Crystal	Case	Functional	Remark	Desorption energy of the gaseous product [eV]
OH-covered amorphous SiO2 (4.1 nm⁻²)	etch step (*O)2SiF2 + HF(g) + NH3(g) → (*O)SiF3 + *OH + NH3(g) (HF breaking the Si-O back bond, with NH3 as the proton's relay; once the site has reacted with 1 HF), at a site where one Si atom starts bonded to F at 1.57, F at 1.57, O at 1.61, O at 1.61 Å, 1.45 nm² cell	rev-vdW-DF2//r2SCAN+rVV10	not checked against measurements; a better way to the gas may need less; one patch of a glass that a learned potential made; one site of one small amorphous model; the surface is metastable, as it has a lower form	0.73